{"formula": "Cu2CoBr4", "sg": "No. 121", "case": "(101) surface, film thickness 4.9 Å", "xc": "HSE06 hybrid DFT", "net magnetic moment [μB/atom]": 0.43}
{"formula": "TeSe2", "sg": "No. 12", "case": "sheet, 3 layers thick", "xc": "DFT-LDA", "electron affinity [eV]": 4.47}
{"formula": "K2SnBr4", "sg": "No. 12", "case": "(001) surface, film thickness 15.7 Å", "xc": "mBEEF", "ionization energy [eV]": 5.69}
{"formula": "AuAg3In", "sg": "No. 160", "case": "(11-20) surface, film thickness 8.9 Å", "xc": "HSE06 hybrid DFT", "density of states within about 0.2 eV of the Fermi level [states/eV per atom]": 0.330}